{"formula": "tetragonal CHN", "case": "under an applied pressure of 0.5 GPa", "xc": "DFT-LDA", "min. optical phonon freq. at Γ (imag. as negative) [cm-1]": 280.1}
{"formula": "calcium scandium hafnium oxide CaSc₂HfO₆", "sg": "P4/mmm", "xc": "MACE-MPA-0+D3(BJ) (machine-learned potential)", "min. optical phonon freq. at Γ (imag. as negative) [cm-1]": -257.5}
{"formula": "BaMoSe3", "sg": "P63/mmc", "xc": "PET-OMat-S (machine-learned potential)", "min. optical phonon freq. at Γ (imag. as negative) [cm-1]": -92.91}
{"formula": "C6Al2Cl10N2Se4", "sg": "P-1", "xc": "PET-MAD-S 1.6+D3(BJ) (machine-learned potential)", "min. optical phonon freq. at Γ (imag. as negative) [cm-1]": 32.10}
{"formula": "HfZr", "sg": "P-6m2", "case": "+3% biaxial strain in the (0001) plane", "xc": "SevenNet-l3i5 (machine-learned potential)", "min. optical phonon freq. at Γ (imag. as negative) [cm-1]": 76.64}
{"formula": "Hf2FeCu3Al2", "sg": "P3m1", "xc": "PET-OMat-S (machine-learned potential)", "min. optical phonon freq. at Γ (imag. as negative) [cm-1]": 91.71}
{"formula": "strontium copper nickel phosphide Sr₂CuNi₃P₄", "sg": "P4̄m2", "xc": "PET-OMat-S (machine-learned potential)", "min. optical phonon freq. at Γ (imag. as negative) [cm-1]": 101.0}
{"formula": "LuNiPd₃In intermetallic", "sg": "R3m", "xc": "PET-OMat-S (machine-learned potential)", "min. optical phonon freq. at Γ (imag. as negative) [cm-1]": -47.81}
{"formula": "chlorine", "sg": "Cmce", "xc": "r2SCAN+D3(BJ)", "min. optical phonon freq. at Γ (imag. as negative) [cm-1]": 47.55}
{"formula": "Cd2Hg4Se3Te3", "sg": "P3m1", "xc": "PET-OMat-S (machine-learned potential)", "min. optical phonon freq. at Γ (imag. as negative) [cm-1]": 15.84}
{"formula": "Pb3Hg2S5", "sg": "I4/mmm", "xc": "GGA-PBEsol", "min. optical phonon freq. at Γ (imag. as negative) [cm-1]": -46.45}
{"formula": "vanadium disulfide", "case": "freestanding sheet", "xc": "GGA-PBEsol", "min. optical phonon freq. at Γ (imag. as negative) [cm-1]": 251.2}